Calculations on aqueous-phase Si–Si bond scission by water (aided by H<sub>3</sub>PO<sub>4</sub>) in the SiH(SiH<sub>3</sub>)(OH)-SiH<sub>3</sub> cluster model of Si (microsolvated by 3 extra waters, 1 mol/L etchant, associative route) with ωB97M-V/SMD//B3LYP-D4 (remark: this method missed its lab check; the change with temperature is unreliable) yield a largest free energy barrier at 80 °C measured from the reactants or any preceding minimum of 117.0 kJ/mol, a log10 of the Eyring rate constant per bond (s⁻¹) at 80 °C and 1 M etchant of -4.4, a largest free energy barrier at 160 °C measured from the reactants or any preceding minimum of 133.7 kJ/mol and a log10 of the Eyring rate constant per bond (s⁻¹) at 160 °C and 1 M etchant of -3.2.